crystal; space group; theory; result
K2AgInF6; R-3, #148; r2SCAN + SOC; "valence-band spin splitting 0.00 meV; valence-band linear Rashba/Dresselhaus spin-splitting coefficient 0.00 eV Å; spin splitting Δ_CB 0.00 meV; conduction-band spin-splitting coefficient α 0.00 eV Å"
magnesium thiogallate; C2/c, #15; r2SCAN + SOC; "valence-band spin splitting 0.00 meV; valence-band linear Rashba/Dresselhaus spin-splitting coefficient 0.00 eV Å; spin splitting Δ_CB 0.00 meV; conduction-band spin-splitting coefficient α 0.00 eV Å"
CsCu5Se3; Pmma; r2SCAN + SOC; "valence-band spin splitting 0.00 meV; valence-band linear Rashba/Dresselhaus spin-splitting coefficient 0.00 eV Å; spin splitting Δ_CB 0.00 meV; conduction-band spin-splitting coefficient α 0.00 eV Å"
C17H15BrO2; P21, #4; r2SCAN + SOC; "valence-band spin splitting 0.00 meV; spin splitting Δ_CB 0.00 meV"